LDA on r2SCAN+rVV10 geometries run on a free-standing (001) film of 6 cation layers cut from polar orthorhombic (Pca21) ZrO2, polar axis c, 1×2 cell, with 2 × (OH⁻ added on the positive face and H⁺ added on the negative face), doped with 1 Al for Zr and 1 F for O per 53 Å² cell, dopants in the outermost cation layer at the polarization's negative face (remark: the same calculation in r2SCAN+rVV10 missed its lab check; includes a rearrangement of a face with the dopants in the middle) finished: E_seg (referenced to the film center, negative if favorable) = -1.140 eV per Al
r2SCAN on r2SCAN+rVV10 geometries run on freestanding (110)-oriented rutile TiO2 (P42/mnm) film 6 cation layers thick, 2×1 cell, bare, doped with 1 Al for Ti and 1 interstitial H per 38 Å² cell, dopants in the second cation layer (remark: the same calculation in r2SCAN+rVV10 missed its lab check) finished: E_seg (referenced to the film center, negative if favorable) = -0.175 eV per Al